Computed values

With rev-vdW-DF2, we obtain for Ir(Me-amd)(CO)2 adsorbed on Si-terminated IrSi(011) (axes b < a < c) (Me-amd: N,N'-dimethylacetamidinate) a shortest bond from adsorbate Ir to surface Si of 2.52 Å, a shortest bond from adsorbate Ir to surface Ir of 2.84 Å, a shortest bond from adsorbate N to surface Si of 1.82 Å, a shortest bond from adsorbate C to surface Ir of 1.97 Å, a shortest bond from adsorbate C to surface Si of 2.39 Å and a shortest bond from adsorbate O to surface Si of 1.95 Å.